DFT results

Crystal & Symmetry & Functional & Result \\
\hline
Ca$_2$Sn$_3$O$_8$ & P6$_3$mc, #186 & HSE06 & computed least direct gap 3.95 eV \\
BaGe$_2$P$_2$(100) surface & P4$_2$mc, #105 & r2SCAN+rVV10 & surface energy 0.83 J/m2 \\
SrMgV(PO$_4$)$_2$ & P$\bar{1}$, #2 & Boltzmann equation in r2SCAN+U & share of the lattice thermal conductivity that is tunnelling between modes at 300 K by the Boltzmann equation in r2SCAN+U 15.25 %; mean width of the phonons, as a share of their frequency, at 300 K by the Boltzmann equation in r2SCAN+U 2.56 % \\
InSbTe$_4$ & C2/m, #12 & vdW-DF-cx & volume 30.4 Å³/atom \\
ThHf$_2$N$_4$ & Pnma, #62 & HSE06 & net magnetic moment 0.00 μB/atom \\
Sb$_2$SiO$_5$ & C2/c, #15 & HSE06 & computed band gap 4.62 eV \\
Ca4MgSn3 & I4/mcm & r2SCAN & formation energy -0.71 eV/atom \\
Ba$_4$Au$_3$Ga & Pmm2, #25 & r2SCAN+rVV10 & bulk modulus 33 GPa \\